Calculated properties

## silanol-terminated α-quartz SiO2(0001) slab (geminal SiOH: 9.7 nm⁻²), C atom (in C12H33N4Zr; bonded to 3 H and C; C-C 1.51 Å) of reacted Zr(NEtMe)4 (turned into C12H33N4Zr (with H from the slab, on O)), coverage 0.70 per nm²
PBEsol ΔSCF on r2SCAN+rVV10 geometries results
remark: its lab check passed, but had no case like this; other products may be lower
binding energy E_b of the carbon 1s level with respect to the vacuum level of the surface without adsorbates (calibrated to one measured line): 290.63 eV

## pristine Ru(0001), C atom (in C14H17Ru; bonded to H, 2 C and Ru, and to Ru of the surface; one of 2 alike) of the adsorbed product of the step Ru(EtCp)2 → C14H17Ru* + H* (Ru(EtCp)2 dissociates at a C-H bond of an ethyl's CH3), coverage 0.99 per nm²
RPBE ΔSCF on r2SCAN+rVV10 geometries results
remark: its lab check passed, but had no case like this; the product may have lower forms
E_B(C 1s) (E_F = 0, calibrated to one experimental line): 285.08 eV